reaction TaH3(Cp)* → TaH2(Cp)* + H* on Si-terminated TaSi2(10-12) by rev-vdW-DF2 => Ta-H bond length in the transition state (breaking bond) 2.64 Å, imaginary frequency of the transition state (magnitude, rigid slab) 462 1/cm, net Bader charge on the adsorbate in the activated complex -0.15 e, ΔZPE‡ (forward) -0.01 eV